| formula | system | method | remark | molecular adsorption energy (negative if bound) [eV] |
|---|---|---|---|---|
| amorphous SiO2 with 4.1 OH/nm² | trichloro(cyclopentadienyl)hafnium adsorbed on a full inhibitor layer of acetic acid (bound by AcOH + OH* → C2H3O2* + H2O; 3.4 per nm²), cell footprint 1.45 nm² | HSE06-D3(BJ)//r2SCAN+rVV10 | not checked against measurements; one patch of a glass that a learned potential made; the slab has a lower form | -0.99 |
| clean TiN(100) surface | MoOF4 adsorbed on a full inhibitor layer of acetylacetone (enol) (bound by Hacac → C5H7O2* + ½ H2; 3.4 per nm²), less one molecule per cell,, cell footprint 1.78 nm² | optB88-vdW//r2SCAN+rVV10 | not checked against measurements; its electronic state is in doubt | -3.18 |
| clean Ru(0001) | bis(ethylcyclopentadienyl)ruthenium adsorbed on a full inhibitor layer of trichloro(propyl)silane (bound by Si(nPr)Cl3 → SiC3H7Cl* + 2 Cl*; 1.3 per nm²), less one molecule per cell,, cell footprint 1.57 nm² | optB88-vdW//r2SCAN+rVV10 | not checked against measurements | -2.39 |
| amorphous HfO2 with 6.7 OH/nm² | tetrakis(ethylmethylamido)hafnium adsorbed on a full inhibitor layer of aniline (bound by aniline + OH* → C6H6N* + H2O; 4.2 per nm²), cell footprint 1.19 nm² | rev-vdW-DF2//r2SCAN+rVV10 | not checked against measurements; crowded by its periodic images; one patch of a glass that a learned potential made | -0.74 |
| clean Mo(110) | bis(ethylbenzene)molybdenum adsorbed on a full inhibitor layer of (dimethylamino)trimethylsilane (bound by SiMe3(NMe2) → SiC5H14N* + ½ H2; 2.0 per nm²), cell footprint 1.54 nm² | r2SCAN+rVV10 | not checked against measurements; a structure isn't fully relaxed | -0.75 |
| a-Si3N4 slab terminated by NH2 (4.3 nm⁻²) and NH (4.3 nm⁻²) | bis(ethylcyclopentadienyl)ruthenium adsorbed on a full inhibitor layer of trichloro(propyl)silane (bound by Si(nPr)Cl3 + H* → SiC3H7Cl2* + HCl; 2.6 per nm²), less one molecule per cell,, cell footprint 1.16 nm² | HSE06-D3(BJ)//r2SCAN+rVV10 | not checked against measurements; one patch of a glass that a learned potential made; the slab has a lower form | -0.80 |
| clean W(110) | bis(tert-butylimido)bis(dimethylamido)molybdenum adsorbed on a full inhibitor layer of butylphosphonic acid (bound by BuPO3H2 → PC4H10O3* + ½ H2; 5.4 per nm²), less one molecule per cell,, cell footprint 1.48 nm² | rev-vdW-DF2//r2SCAN+rVV10 | not checked against measurements; the reference layer relaxed to a lower form | -0.60 |
| amorphous Al2O3 with 7.2 OH/nm² | MoOF4 adsorbed on a full inhibitor layer of (dimethylamino)trimethylsilane (bound by SiMe3(NMe2) + H* → SiC3H9* + C2H7N; 2.7 per nm²), cell footprint 1.11 nm² | HSE06-D3(BJ)//r2SCAN+rVV10 | not checked against measurements; one patch of a glass that a learned potential made; the slab has a lower form | -0.72 |
| amorphous WO3 with 4.1 OH per nm² (a model of tungsten's native oxide) | MoO2Cl2 adsorbed on a full inhibitor layer of acetic acid (bound by AcOH + OH* → C2H3O2* + H2O; 3.4 per nm²), less one molecule per cell,, 1.46 nm² cell | HSE06-D3(BJ)//r2SCAN+rVV10 | not checked against measurements; one patch of a glass that a learned potential made | -1.01 |
| clean Cu(111) | (cyclopentadienyl)tris(dimethylamido)hafnium adsorbed on a full inhibitor layer of pivalic acid (bound by tBuCOOH → C5H9O2* + ½ H2; 3.4 per nm²), less one molecule per cell,, cell footprint 1.48 nm² | rev-vdW-DF2//r2SCAN+rVV10 | not checked against measurements; the inhibitors move aside, over an unknown barrier | -0.93 |